compound & symmetry & functional & result \\
\hline
tetragonal LaRhPdP2 & P4/nmm, tetragonal & r2SCAN meta-GGA & formation energy -1.1 eV/atom \\
monoclinic Al2PuCmO6 & Cm, monoclinic & r²SCAN shifted to the HSE06 gap & refractive index at 589 nm (along b) 2.07; refractive index at 589 nm (at 6° from a) 2.08; refractive index at 589 nm (nearly perpendicular to the ab plane) 2.12 \\
orthorhombic RhPtZnIn & Pmmm, orthorhombic & r2SCAN meta-GGA & resistivity times mean free path along worst axis 22.3 ×10⁻¹⁶ Ω m² \\
Pd5IrSe12 & C2/m & r²SCAN+rVV10 & states at the Fermi level 0.22 per eV per atom \\